First-principles data

| compound | symmetry | case | theory | effective mass of electrons [m_e] |
|---|---|---|---|---|
| CdZnBaCs2S4 | #8 | - | MS-B86bl | 0.35 |
| AuLiH2 | #166 | - | rev-vdW-DF2 | 0.08 |
| Ge2SSe | #26 | 2D form, 3 ML | SCAN | 1.69 |
| FeSeS | #14 | - | TASK | 1.46 |
| MgGePAs | I212121 | - | GLLB-SC | 0.42 |
| PtHfS3Se | #6 | 2D form, 1-layer slab | r2SCAN+D3(BJ) | 0.39 |
| AlGa2BAs4 | #8 | - | HISS | 0.30 |
| LiNaRbAsCl6 | #146 | - | LAK | 1.35 |